Calculated properties

DFT-r2SCAN gives the O-P pair (O$_\text{N}$–P$_\text{N}$) in wurtzite GaN (in the q = +1 charge state) a Q_Ga (Bader, single atom at r = 1.4 Å from the defect centre) of 1.47 e, a Q_Ga (Bader, single atom at r = 2.4 Å from the defect centre) of 1.45 e, a q$_{Bader}$(Ga) averaged over 2 atoms 2.5 Å from the defect center of 1.65 e, a q$_{Bader}$(Ga) averaged over 2 atoms 3.4 Å from the defect center of 1.44 e, a Q_Ga (Bader, single atom at r = 3.5 Å from the defect centre) of 1.65 e and a q$_{Bader}$(N) averaged over 2 atoms 3.5 Å from the defect center of -1.61 e. r2SCAN on r2SCAN+rVV10 geometries predicts that a surface Ga atom (bonded to 3 O, and to N of the adsorbate; 0.1 Å below the adsorbate-free surface's top heavy atom) beside the adsorbed product of the step SiMe3(NMe2) → SiMe3* + NMe2* on pristine β-Ga$_2$O$_3$(010) (adsorbed at a surface density of 0.73 × 10¹⁴ per cm²) (remark: the surface is metastable, as it has a lower form; the product may have lower forms) has a Bader atomic charge q(Ga) in the electronic ground state of 1.83 e and a q$_{Bader}$(Ga) with the core hole (hole charge included) of 2.19 e. DFT-r2SCAN gives the Si-Zn pair (Si$_\text{Ga}$–Zn$_\text{Ga}$) in ZnGaInO$_4$ in No. 10 (ordered rows of gallium and zinc, defect charge 0) a Q_Ga (Bader, single atom at r = 3.6 Å from the defect centre) of 1.93 e, a q$_{Bader}$(Zn) averaged over 2 atoms 4.3 Å from the defect center of 1.33 e, a Q_O (Bader, single atom at r = 4.8 Å from the defect centre) of -1.30 e and a Q_Ga (Bader, single atom at r = 4.9 Å from the defect centre) of 1.93 e. DFT-r2SCAN predicts that O incorporated on the As sublattice in cubic GaAs (in the q = +1 charge state) has a q$_{Bader}$(Ga) averaged over 3 atoms 2.0 Å from the defect center of 0.90 e, a Q_Ga (Bader, single atom at r = 3.4 Å from the defect centre) of 0.64 e, a q$_{Bader}$(As) averaged over 3 atoms 3.6 Å from the defect center of -0.66 e, a q$_{Bader}$(As) averaged over 6 atoms 3.9 Å from the defect center of -0.66 e, a q$_{Bader}$(Ga) averaged over 2 atoms 4.3 Å from the defect center of 0.67 e and a q$_{Bader}$(As) averaged over 3 atoms 4.5 Å from the defect center of -0.66 e.